Computed values

Q: What does r²SCAN give for tetragonal Cr$_2$Rh$_9$Zn in P4/mmm, tetragonal?
A: The Cr 3d partial density of states at the Fermi level per eV per Cr atom is 1.15, the Rh 4d partial density of states at the Fermi level per eV per Rh atom is 1.06 and the Zn 3d partial density of states at the Fermi level per eV per Zn atom is 0.037.

Q: What does r²SCAN give for rhombohedral Ca$_2$Ni$_{16}$Ga in R3m, rhombohedral?
A: The Ca 3d partial density of states at the Fermi level per eV per Ca atom is 0.14, the Ni 3d partial density of states at the Fermi level per eV per Ni atom is 1.07, the Ga 4s partial density of states at the Fermi level per eV per Ga atom is 0.12 and the Ga 4p partial density of states at the Fermi level per eV per Ga atom is 0.21.